Calculated properties

Task: estimate the PBEsol result for a (100)-oriented surface of θ-alumina (slab thickness = 17.4 Å).
Answer: ionization potential 6.82 eV

Task: estimate the r²SCAN result for neutral Va_Cd (site 2 of 2) in ordered Cd0.75Zn0.25S in P-42m (32-atom simulation cell, -0.5% equibiaxial strain parallel to (001)) (remark: doubtful: the moment doesn't fit the electron count, so bands are partly filled on this k-mesh).
Answer: total magnetization of the cell 1.472 Bohr magnetons and largest on-site spin moment 0.170 Bohr magnetons